Computed values

* V_O defect in amorphous In-Sn-Zn oxide, In/Sn/Zn = 4/1/1, E_F at the CBM, referenced to ½O2: HSE06 (relaxed in HSE06) (remark: a learned potential made the glass; not checked against measurements; some of its traps are shallow in r2SCAN, and may ionise in a larger cell; at some sites another trap is over 1 eV lower) site-to-site standard deviation of the formation energy in charge state 0 0.56 eV